Computed values

We ran LDA on Y<sub>2</sub>Pd<sub>6</sub>B in R-3m and found that its E<sub>f</sub> is -0.87 eV per atom. When a neutral Pb-on-Cd antisite defect (site 4 of 5) in PbCd<sub>5</sub>S<sub>3</sub>Te<sub>3</sub> in Cm (36-atom cell, from the pure elements) is calculated with r²SCAN+rVV10, the ΔE<sub>f</sub> is 0.62 eV. We ran HSE06 on K<sub>2</sub>SrZn<sub>2</sub>SeS<sub>3</sub> in Cm and found that its E<sub>f</sub> is -1.35 eV per atom. When In<sub>2</sub>Al<sub>2</sub>AsSb<sub>3</sub> in P1 is calculated with PBEsol, the θ<sub>D</sub> from the mean sound velocity is 242.8 K. When FrCsH2O2 in Cm is calculated with PET-MAD-S 1.6 (machine-learned potential), the θ<sub>D</sub> from the mean sound velocity is 195.6 K. We ran r²SCAN+SOC on a neutral Ti-site vacancy (site 3 of 3) in ordered Hf<sub>0.5</sub>Ti<sub>2.5</sub>N<sub>2</sub> in P-1 (30-atom cell, from the pure elements) (remark: doubtful: it includes the strain energy of another functional's geometry) and found that its ΔE<sub>f</sub> is 3.25 eV. We ran AM05 on a neutral Fe-on-Pt antisite defect in Mn<sub>2</sub>FePt<sub>2</sub>Ni<sub>7</sub> in Cmmm (24-atom cell, from the pure elements) (remark: doubtful: it includes the strain energy of another functional's geometry) and found that its ΔE<sub>f</sub> is 1.05 eV. When an As atom occupying an O lattice site in a sheet of GeO (12.5% As) is calculated with WC, the theoretical widest DOS gap near the Fermi level E<sub>F</sub> is 1.543 eV and the theoretical electronic gap between occupied and empty levels is 0.000 eV. When a neutral Cu-on-Sc antisite in Mg2ScCu in P4mm (32-atom cell) is calculated with LDA, the density of states within about 0.4 eV of the Fermi energy is 0.609 states/eV per atom. We ran r²SCAN+rVV10 on a neutral I-on-Te antisite defect (site 3 of 7) in As<sub>5</sub>Te<sub>7</sub>I in P1 (26-atom cell) (remark: doubtful) and found that its total magnetic moment per cell is 1 μB and its largest local magnetic moment (spin contribution) is 0.203 μB. When Cd<sub>3</sub>HgZnS<sub>5</sub> in P1 is calculated with HSE06, the theoretical widest DOS gap near the Fermi level E<sub>F</sub> is 1.774 eV and the theoretical electronic gap between occupied and empty levels is 1.774 eV. We ran PBEsol on the (11-20) surface plane of Sc<sub>4</sub>Pt<sub>2</sub>AuAg in R-3m (4.7 Å film) and found that its surface energy per unit area is 1.23 J m⁻². We ran r²SCAN+rVV10 on Hf<sub>3</sub>TaS<sub>2</sub>Se<sub>6</sub> in P2/m and found that its density of states within about 0.4 eV of the Fermi energy is 0.285 states/eV per atom. When a Hf atom occupying a Ta lattice site (next to 8 Nb) in Ta<sub>4</sub>Nb<sub>5</sub> in P-3m1 (1 in 16) is calculated with r2SCAN, the density of states within about 0.4 eV of the Fermi energy is 1.339 states/eV per atom. When the (010) surface of BaTa2O6 in C2/m (7.8 Å film) is calculated with SG4, the electron affinity (EA) is 2.23 eV. When the (110) surface plane of V<sub>4</sub>Mo<sub>5</sub> in I4/mmm (6.5 Å film) is calculated with HSE06 (remark: doubtful: it includes the strain energy of another functional's geometry), the surface energy per unit area is 3.17 J m⁻². When ZrTi<sub>2</sub>V<sub>2</sub>N<sub>5</sub> in I4/mmm is calculated with TM, the density of states within about 0.2 eV of the Fermi energy is 0.566 states/eV per atom. We ran PET-OMat-S (machine-learned potential) on a Zn atom occupying an Al lattice site (site 3 of 3) in SrAl<sub>12</sub> in C2/m (1 in 24) and found that its energy of substitution is -0.01 eV. We ran HSE06 on Ca<sub>2</sub>Pd<sub>4</sub>AgSb<sub>3</sub> in P-4m2 and found that its density of states within about 0.4 eV of the Fermi energy is 0.364 states/eV per atom. When the (010) surface plane of Al<sub>5</sub>PAsSb<sub>3</sub> in Imm2 (8.4 Å film) is calculated with SG4, the ionisation energy is 4.70 eV. We ran HSE06@PBE on a K atom occupying a Cs lattice site in ordered Cs<sub>0.5</sub>Rb<sub>0.5</sub>H in P4/mmm (1 in 8) and found that its theoretical widest DOS gap near the Fermi level E<sub>F</sub> is 3.175 eV and its theoretical electronic gap between occupied and empty levels is 3.175 eV. We ran PBEsol on a neutral Co-site vacancy (site 2 of 3) in Ru<sub>2</sub>RhCo<sub>3</sub>Al<sub>6</sub> in Pm (36-atom cell) and found that its density of states within about 0.4 eV of the Fermi energy is 0.462 states/eV per atom. We ran HSE06 on the (100) surface plane of LaTl<sub>5</sub>S<sub>4</sub> in C2/m (16.6 Å film) and found that its surface energy per unit area is 0.04 J m⁻². When a Hf atom occupying an Al lattice site in ScAlO<sub>3</sub> perovskite (1 in 8) is calculated with v2-sregTM, the theoretical widest DOS gap near the Fermi level E<sub>F</sub> is 4.127 eV and the theoretical electronic gap between occupied and empty levels is 0.326 eV. When the (10-10) surface of Mg3N2 in P63/mmc (12.0 Å film) is calculated with r2SCAN, the electron affinity (EA) is 2.77 eV. We ran HSE06 on a neutral Si-site vacancy (site 2 of 3) in Ca<sub>2</sub>TaPt<sub>3</sub>Si<sub>4</sub> in P-4m2 (40-atom cell, from the pure elements) (remark: doubtful: it includes the strain energy of another functional's geometry) and found that its ΔE<sub>f</sub> is 1.48 eV. When a Mn atom occupying an Al lattice site (next to 6 Al and 8 Ru) in Ru<sub>2</sub>Al<sub>3</sub> in I4/mmm (1 in 15) is calculated with AM05 (remark: doubtful: it includes the strain energy of another functional's geometry), the energy of substitution is 1.33 eV. We ran PBEsol on a (110)-oriented slab of Mn<sub>2</sub>Fe<sub>3</sub>Co<sub>2</sub> (about 11 Å thick (on the ordered crystal's own axes), with Pd for the outermost Co) and found that its magnetic moment is 1.70 Bohr magnetons per atom. We ran PBEsol on Zr<sub>3</sub>Mn<sub>2</sub>Zn in P4/mmm and found that its density of states within about 0.2 eV of the Fermi energy is 1.056 states/eV per atom. When the (110) surface plane of Ba<sub>3</sub>Zn<sub>4</sub>Ge<sub>2</sub> in C2/m (4.1 Å film) is calculated with r2SCAN, the avg. NN distance r<sub>NN</sub> is 2.750 Å, the film thickness t from the outermost nuclear positions is 4.006 Å and the minimum atomic pair distance r<sub>min</sub> is 2.463 Å. We ran r2SCAN on a neutral Bi-site vacancy in NaGeBiTe<sub>3</sub> in P3m1 (24-atom cell, from the pure elements) and found that its ΔE<sub>f</sub> is 2.43 eV. When Ta2Mo3 in R-3m is calculated with EAM (force field), the modulus of rigidity (Hill average) is 98.07 GPa, the VRH-averaged elastic modulus E is 257.8 GPa, the c<sub>11</sub> is 369.0 GPa, the c<sub>12</sub> is 169.5 GPa, the c<sub>13</sub> is 159.9 GPa and the c<sub>33</sub> is 363.3 GPa.